{"compound": "Ra4KF10", "space_group": "I4/m", "method": "r²SCAN", "electric field gradient V_zz at K [×10²¹ V/m²]": 0.07, "η_Q(K)": 0.00, "K quadrupolar coupling constant C_Q (absolute value) [MHz]": 0.103, "highest K NQR frequency [MHz]": 0.052, "electric field gradient V_zz at Ra [×10²¹ V/m²]": 8.68, "η_Q(Ra)": 0.19}
{"compound": "Sr2AlRhO6", "space_group": "Fm-3m", "method": "r²SCAN", "electric field gradient V_zz at Al [×10²¹ V/m²]": -0.02, "electric field gradient V_zz at O [×10²¹ V/m²]": 9.49, "η_Q(O)": 0.01, "O quadrupolar coupling constant C_Q (absolute value) [MHz]": 5.88, "highest O NQR frequency [MHz]": 1.76}
{"compound": "Al4InAu3Sr2", "space_group": "P-4m2", "method": "r²SCAN", "electric field gradient V_zz at Sr [×10²¹ V/m²]": 2.91, "η_Q(Sr)": 0.30, "Sr quadrupolar coupling constant C_Q (absolute value) [MHz]": 21.5, "highest Sr NQR frequency [MHz]": 3.56, "electric field gradient V_zz at In [×10²¹ V/m²]": -12.0, "η_Q(In)": 0.00}
{"compound": "PdRhLa2As2O2", "space_group": "P-4m2", "method": "r²SCAN", "electric field gradient V_zz at La [×10²¹ V/m²]": 8.25, "η_Q(La)": 0.12, "La quadrupolar coupling constant C_Q (absolute value) [MHz]": 41.1, "highest La NQR frequency [MHz]": 8.79, "electric field gradient V_zz at Rh [×10²¹ V/m²]": 3.05, "η_Q(Rh)": 0.00}
{"compound": "Ga3Cu4Sr2Ge", "space_group": "P-4m2", "method": "r²SCAN", "electric field gradient V_zz at Sr [×10²¹ V/m²]": -1.08, "η_Q(Sr)": 0.80, "Sr quadrupolar coupling constant C_Q (absolute value) [MHz]": 7.98, "highest Sr NQR frequency [MHz]": 1.26, "electric field gradient V_zz at Ge [×10²¹ V/m²]": -9.08, "η_Q(Ge)": 0.00}
{"compound": "Y2TiRh5B2", "space_group": "P4/mbm", "method": "r²SCAN", "electric field gradient V_zz at B [×10²¹ V/m²]": -0.23, "η_Q(B)": 0.18, "B quadrupolar coupling constant C_Q (absolute value) [MHz]": 0.223, "highest B NQR frequency [MHz]": 0.112}
{"compound": "CsRb2GaAs2", "space_group": "Ibam", "method": "r2SCAN+rVV10", "electric field gradient V_zz at As [×10²¹ V/m²]": -15.8, "η_Q(As)": 0.42, "As quadrupolar coupling constant C_Q (absolute value) [MHz]": 119, "highest As NQR frequency [MHz]": 61.1}
{"compound": "YPtZn2Ga", "space_group": "Imm2", "method": "r²SCAN", "electric field gradient V_zz at Y [×10²¹ V/m²]": 8.44, "η_Q(Y)": 0.06, "electric field gradient V_zz at Ga [×10²¹ V/m²]": -3.81, "η_Q(Ga)": 0.05, "Ga quadrupolar coupling constant C_Q (absolute value) [MHz]": 15.7, "highest Ga NQR frequency [MHz]": 7.88}
{"compound": "Al11NiLa", "space_group": "C2/m", "method": "r²SCAN", "electric field gradient V_zz at La [×10²¹ V/m²]": -1.75, "η_Q(La)": 0.47, "La quadrupolar coupling constant C_Q (absolute value) [MHz]": 8.71, "highest La NQR frequency [MHz]": 1.82, "electric field gradient V_zz at Ni [×10²¹ V/m²]": -1.06, "η_Q(Ni)": 0.23}
{"compound": "TiHfCSe", "space_group": "P-6m2", "method": "r²SCAN", "electric field gradient V_zz at Hf [×10²¹ V/m²]": 7.44, "η_Q(Hf)": 0.00, "Hf quadrupolar coupling constant C_Q (absolute value) [MHz]": 606, "highest Hf NQR frequency [MHz]": 130, "electric field gradient V_zz at Ti [×10²¹ V/m²]": 0.61, "η_Q(Ti)": 0.00}
{"compound": "Nb3Br7Cl", "space_group": "P3m1", "method": "r2SCAN+rVV10", "electric field gradient V_zz at Nb [×10²¹ V/m²]": -2.74, "η_Q(Nb)": 0.72, "Nb quadrupolar coupling constant C_Q (absolute value) [MHz]": 21.2, "highest Nb NQR frequency [MHz]": 3.38, "electric field gradient V_zz at Cl [×10²¹ V/m²]": 1.65, "η_Q(Cl)": 0.00}
{"compound": "C10H8I3InO2", "space_group": "P-1", "method": "r2SCAN+rVV10", "electric field gradient V_zz at In [×10²¹ V/m²]": -15.2, "η_Q(In)": 0.21, "In quadrupolar coupling constant C_Q (absolute value) [MHz]": 284, "highest In NQR frequency [MHz]": 47.1}